Calculated properties

According to EAM (force field), Ag2 Au5 Pd2 (No. 12) has a VRH shear modulus G of 35.36 GPa, a VRH-averaged elastic modulus E of 98.83 GPa, a ν_VRH of 0.398, a speed of sound (longitudinal, polycrystalline) of 3.608 km/s, a polycrystalline shear wave velocity of 1.488 km/s and a Debye temperature from elastic constants of 197.6 K.

At the PET-MAD-S 1.6 (machine-learned potential) level, As2 Bi1 Ga5 In1 Sb3 (No. 6) shows a VRH shear modulus G of 29.42 GPa, a VRH-averaged elastic modulus E of 73.57 GPa, a frequency of the highest optical mode at Γ in the computed cell of 248.9 cm^-1, an enthalpy of mixing ΔH_mix from the Pmm2 end members InGa5Sb3As3 and InGa5Sb3Bi3 of 8.208 meV per atom, a ν_VRH of 0.250 and a speed of sound (longitudinal, polycrystalline) of 3.892 km/s.

At the PET-OMAD-S (machine-learned potential) level, ordered Ba0.5Sr0.5Cd0.5Hg1.5 (No. 160) shows a VRH shear modulus G of 10.85 GPa, a VRH-averaged elastic modulus E of 29.46 GPa, a frequency of the highest optical mode at Γ in the computed cell of 123.1 cm^-1, an enthalpy of mixing ΔH_mix from the F-43m end members BaSrHg4 and BaSrCd4 of -13.09 meV per atom, a ν_VRH of 0.358 and a speed of sound (longitudinal, polycrystalline) of 2.278 km/s.

According to SevenNet-0 (machine-learned potential), Mg2 Pb3 Pd8 Sn1 Y2 (No. 8) has a VRH shear modulus G of 11.38 GPa, a VRH-averaged elastic modulus E of 32.73 GPa, a frequency of the highest optical mode at Γ in the computed cell of 235.7 cm^-1, an enthalpy of mixing ΔH_mix from the R-3m end members MgYPd4Sn2 and MgYPd4Pb2 of -2.572 meV per atom, a ν_VRH of 0.439 and a speed of sound (longitudinal, polycrystalline) of 3.272 km/s.

According to MACE-MPA-0 (machine-learned potential), In3Ga2As5 (C2) has a VRH shear modulus G of 24.12 GPa, a VRH-averaged elastic modulus E of 63.15 GPa, a ν_VRH of 0.309, a theoretical Vickers hardness (H_v, empirical model) of 3.642 GPa, a speed of sound (longitudinal, polycrystalline) of 4.089 km/s and a polycrystalline shear wave velocity of 2.149 km/s.

According to PET-OMat-S (machine-learned potential), Y3Sb2S (P-3m1) has a VRH shear modulus G of 37.27 GPa, a VRH-averaged elastic modulus E of 94.04 GPa, a c11 of 110.1 GPa, a c12 of 36.65 GPa, a c13 of 49.74 GPa and a c33 of 99.72 GPa.

At the SevenNet-0 (machine-learned potential) level, NiVO4 (C2/m) shows a VRH shear modulus G of 29.97 GPa, a VRH-averaged elastic modulus E of 80.87 GPa, a ν_VRH of 0.349, a speed of sound (longitudinal, polycrystalline) of 5.639 km/s, a polycrystalline shear wave velocity of 2.715 km/s and a Debye temperature from elastic constants of 398.9 K.

At the PET-OMat-S (machine-learned potential) level, Al4 As1 Cu2 P1 Se4 (No. 21) shows a VRH shear modulus G of 32.68 GPa, a VRH-averaged elastic modulus E of 84.38 GPa, a frequency of the highest optical mode at Γ in the computed cell of 411.7 cm^-1, an enthalpy of mixing ΔH_mix from the I-4m2 end members CuAl2AsSe2 and CuAl2PSe2 of 0.414 meV per atom, a ν_VRH of 0.291 and a speed of sound (longitudinal, polycrystalline) of 5.197 km/s.

At the SevenNet-0 (machine-learned potential) level, Ti3RhZn2 (P4mm) shows a VRH shear modulus G of 23.81 GPa, a VRH-averaged elastic modulus E of 66.99 GPa, a c11 of 150.8 GPa, a c12 of 123.8 GPa, a c13 of 111.2 GPa and a c33 of 117.7 GPa.

At the PET-OMat-S (machine-learned potential) level, Ir2Ag3PtNi2Al8 (Amm2) shows a VRH shear modulus G of 44.80 GPa, a VRH-averaged elastic modulus E of 122.1 GPa, a frequency of the highest optical mode at Γ in the computed cell of 354.3 cm^-1, an enthalpy of mixing ΔH_mix from the I4mm end members IrPt2NiAl4 and IrAg2NiAl4 of -9.572 meV per atom, a ν_VRH of 0.363 and a speed of sound (longitudinal, polycrystalline) of 4.828 km/s.

At the SevenNet-l3i5 (machine-learned potential) level, Ag1 Ni2 Sc1 (No. 123) shows a VRH shear modulus G of 45.83 GPa, a VRH-averaged elastic modulus E of 123.1 GPa, a c11 of 173.4 GPa, a c12 of 103.3 GPa, a c13 of 111.4 GPa and a c33 of 180.7 GPa.

According to MACE-MPA-0 (machine-learned potential), Ti1 V1 Zn4 (No. 123) has a VRH shear modulus G of 44.67 GPa, a VRH-averaged elastic modulus E of 117.0 GPa, a c11 of 158.7 GPa, a c12 of 56.63 GPa, a c13 of 93.78 GPa and a c33 of 116.8 GPa.

At the PBEsol level, TiWNiCu (P4mm) shows a VRH shear modulus G of 77.94 GPa, a VRH-averaged elastic modulus E of 207.5 GPa, a c11 of 320.6 GPa, a c12 of 145.5 GPa, a c13 of 156.3 GPa and a c33 of 290.1 GPa.

According to MACE-MPA-0 (machine-learned potential), Mo10 Nb1 Ta2 Ti3 (No. 38) has a VRH shear modulus G of 66.75 GPa, a VRH-averaged elastic modulus E of 183.0 GPa, a frequency of the highest optical mode at Γ in the computed cell of 258.8 cm^-1, an enthalpy of mixing ΔH_mix from the I4/mmm end members TaNb2Mo5 and TaTi2Mo5 of -4.058 meV per atom, a ν_VRH of 0.371 and a speed of sound (longitudinal, polycrystalline) of 5.714 km/s.

According to PET-MAD-S 1.6 (machine-learned potential), N5 Sc4 Zr1 (No. 71) has a VRH shear modulus G of 169.7 GPa, a VRH-averaged elastic modulus E of 399.4 GPa, a ν_VRH of 0.177, a speed of sound (longitudinal, polycrystalline) of 9.348 km/s, a polycrystalline shear wave velocity of 5.856 km/s and a Debye temperature from elastic constants of 852.0 K.

According to EAM (force field), Zr2CoNi (P21/m) (remark: doubtful: it relaxed to a cell whose proportions differ from the given one's by over 8%) has a VRH shear modulus G of 40.42 GPa, a VRH-averaged elastic modulus E of 109.8 GPa, a ν_VRH of 0.359, a speed of sound (longitudinal, polycrystalline) of 4.854 km/s, a polycrystalline shear wave velocity of 2.279 km/s and a Debye temperature from elastic constants of 303.1 K.

According to SevenNet-l3i5 (machine-learned potential), Ge2 La1 Mg1 Pd2 (No. 164) has a VRH shear modulus G of 23.51 GPa, a VRH-averaged elastic modulus E of 64.82 GPa, a c11 of 147.0 GPa, a c12 of 79.24 GPa, a c13 of 60.53 GPa and a c33 of 117.8 GPa.

According to r2SCAN+D3(BJ), At3 Sb1 (No. 148) has a VRH shear modulus G of 7.28 GPa, a VRH-averaged elastic modulus E of 18.34 GPa, a c11 of 26.84 GPa, a c12 of 7.86 GPa and a c13 of 6.61 GPa.

According to PET-OMAD-S (machine-learned potential), Ag1 Au1 Bi1 Se3 (No. 11) has a VRH shear modulus G of 13.56 GPa, a VRH-averaged elastic modulus E of 36.43 GPa, a ν_VRH of 0.343, a speed of sound (longitudinal, polycrystalline) of 2.531 km/s, a polycrystalline shear wave velocity of 1.236 km/s and a Debye temperature from elastic constants of 144.5 K.

According to HSE06, Ag1 Ir1 O6 Pd1 Pt1 (No. 146) has a VRH shear modulus G of 54.77 GPa, a VRH-averaged elastic modulus E of 149.8 GPa, a c11 of 294.8 GPa, a c12 of 184.8 GPa, a c13 of 145.9 GPa and a c33 of 207.7 GPa.

At the PET-OMAD-S (machine-learned potential) level, Rh1 Ru3 Zr4 (No. 38) (remark: doubtful: the cell is unstable against strain in DFT) shows a VRH shear modulus G of 39.46 GPa, a VRH-averaged elastic modulus E of 110.1 GPa, a ν_VRH of 0.394, a speed of sound (longitudinal, polycrystalline) of 4.937 km/s, a polycrystalline shear wave velocity of 2.062 km/s and a Debye temperature from elastic constants of 268.8 K.

At the PET-OMAD-S (machine-learned potential) level, ordered Mg0.4Cd0.4Zn0.2S0.6Se0.4 (No. 8) shows a VRH shear modulus G of 18.01 GPa, a VRH-averaged elastic modulus E of 48.80 GPa, a frequency of the highest optical mode at Γ in the computed cell of 352.5 cm^-1, an enthalpy of mixing ΔH_mix from the Cm end members Cd4ZnS3Se2 and Mg4ZnS3Se2 of 3.158 meV per atom, a ν_VRH of 0.355 and a speed of sound (longitudinal, polycrystalline) of 4.415 km/s.

At the SevenNet-l3i5 (machine-learned potential) level, Cu2 Pd6 V1 (No. 12) shows a VRH shear modulus G of 44.65 GPa, a VRH-averaged elastic modulus E of 122.5 GPa, a frequency of the highest optical mode at Γ in the computed cell of 199.0 cm^-1, a ν_VRH of 0.372, a speed of sound (longitudinal, polycrystalline) of 4.585 km/s and a polycrystalline shear wave velocity of 2.068 km/s.

According to SevenNet-0 (machine-learned potential), Tc2PdPtO8 (P-1) has a VRH shear modulus G of 55.46 GPa, a VRH-averaged elastic modulus E of 152.3 GPa, a frequency of the highest optical mode at Γ in the computed cell of 712.2 cm^-1, an enthalpy of mixing ΔH_mix from the P21/c end members TcPdO4 and TcPtO4 of -5.899 meV per atom, a ν_VRH of 0.373 and a speed of sound (longitudinal, polycrystalline) of 5.985 km/s.

At the PBEsol level, ScAlO3 perovskite shows a VRH shear modulus G of 123.5 GPa, a VRH-averaged elastic modulus E of 311.8 GPa, a ν_VRH of 0.263, a speed of sound (longitudinal, polycrystalline) of 9.442 km/s, a polycrystalline shear wave velocity of 5.356 km/s and a Debye temperature from elastic constants of 844.5 K. In experiments on ScAlO3 (Pnma), the shear modulus is 140 GPa (perovskite, isotropic aggregate value), the longitudinal speed of sound is 9.25 km/s (polycrystal, bulk density 4.15 g/cm3) and the transverse speed of sound is 5.72 km/s (perovskite, isotropic aggregate value).

According to PBEsol, Ni1 O6 Sr2 U1 (No. 225) has a VRH shear modulus G of 50.58 GPa, a VRH-averaged elastic modulus E of 135.2 GPa, a c11 of 226.6 GPa, a c12 of 93.65 GPa, a c44 of 42.07 GPa and a frequency of the highest optical mode at Γ in the computed cell of 742.5 cm^-1.

At the EAM (force field) level, Ag3 Al2 Cu2 (No. 160) shows a VRH shear modulus G of 37.37 GPa, a VRH-averaged elastic modulus E of 101.6 GPa, a c11 of 179.9 GPa, a c12 of 95.12 GPa, a c13 of 84.99 GPa and a c33 of 193.3 GPa.

According to HSE06, Mg1 Si1 Te4 Tl2 (No. 121) has a VRH shear modulus G of 10.70 GPa, a VRH-averaged elastic modulus E of 27.50 GPa, a c11 of 31.98 GPa, a c12 of 14.47 GPa, a c13 of 12.10 GPa and a c33 of 54.84 GPa.

According to MACE-MPA-0 (machine-learned potential), Fe1 Rh1 Ta1 Zn1 (No. 216) has a VRH shear modulus G of 66.27 GPa, a VRH-averaged elastic modulus E of 180.9 GPa, a c11 of 268.1 GPa, a c12 of 200.7 GPa, a c44 of 104.0 GPa and a ν_VRH of 0.365.

At the PET-OMat-S (machine-learned potential) level, Mo1 O4 Sn1 (No. 109) (remark: not the ground state) shows a VRH shear modulus G of 73.99 GPa, a VRH-averaged elastic modulus E of 196.9 GPa, a c11 of 386.6 GPa, a c12 of 15.91 GPa, a c13 of 145.3 GPa and a c33 of 386.7 GPa.

According to SevenNet-l3i5 (machine-learned potential), ordered In0.25Ga0.375Al0.375N (No. 160) has a VRH shear modulus G of 92.47 GPa, a VRH-averaged elastic modulus E of 243.6 GPa, a c11 of 368.7 GPa, a c12 of 160.7 GPa, a c13 of 119.8 GPa and a c33 of 461.8 GPa.

According to Stillinger-Weber (force field), ordered Cd0.8Hg0.2S0.8Se0.2 (No. 44) has a VRH shear modulus G of 35.50 GPa, a VRH-averaged elastic modulus E of 88.94 GPa, a ν_VRH of 0.253, a speed of sound (longitudinal, polycrystalline) of 4.380 km/s, a polycrystalline shear wave velocity of 2.519 km/s and a Debye temperature from elastic constants of 283.2 K.